{"formula": "KMn2F7", "sg": "C2/c", "xc": "r²SCAN+U", "crystal density [g/cm^3]": 3.10, "energy relative to competing phases [meV/atom]": 6}
{"formula": "IIrTe", "sg": "No. 156", "xc": "r²SCAN+rVV10", "crystal density [g/cm^3]": 8.86, "energy relative to competing phases [meV/atom]": 58, "E_coh per atom [eV per atom]": 4.05}
{"formula": "LiNdPb6", "sg": "No. 225", "xc": "r²SCAN", "crystal density [g/cm^3]": 10.01, "energy relative to competing phases [meV/atom]": 12, "total density of states (TDOS) at EF [per eV per atom]": 0.43}
{"formula": "FeLa2N5Re", "sg": "No. 124", "xc": "r²SCAN", "crystal density [g/cm^3]": 8.46, "energy relative to competing phases [meV/atom]": 20, "E_coh per atom [eV per atom]": 5.81, "total density of states (TDOS) at EF [per eV per atom]": 0.17}